ordered In<sub>0.5</sub>Ga<sub>0.25</sub>Al<sub>0.25</sub>N in Amm2, orthorhombic, -1% strain applied along the [100] axis by r²SCAN → volume 13.0 Å³ per atom
Al<sub>3</sub>Ir<sub>2</sub>Fe in P4/mmm, tetragonal by r²SCAN → volume 12.7 Å³ per atom
ordered Sn<sub>0.25</sub>Ge<sub>0.125</sub>Si<sub>0.625</sub> in Ima2, orthorhombic by PET-MAD-S 1.6 (machine-learned potential) → volume 23.9 Å³ per atom
SnIn<sub>2</sub>Pd<sub>3</sub>Cu<sub>3</sub>Sb in Pm, monoclinic, under biaxial strain of +0.5% in the (001) plane by GGA-PBEsol → volume 17.7 Å³ per atom